Crystal & Symmetry & Case & Method & Result & expt. \\
\hline
ordered GaSe0.5S0.5 & P-6m2, no. 187 & - & PBE+D3(BJ) & unit-cell parameter a 3.692 Å; unit-cell edge length c 15.71 Å; ρ 4.486 g/cm^3; average nearest-neighbor distance 2.416 Å; minimum first-shell coordination distance d_min of S 2.380 Å; distance from sulfur to the furthest atom in its first coordination sphere 2.380 Å & - \\
TiN & Fm-3m & on the lattice of ZrN & PET-MAD-S 1.6 (machine-learned potential) & bulk modulus K 89 GPa & unstrained TiN (rock-salt, Fm-3m): bulk modulus 318 GPa \\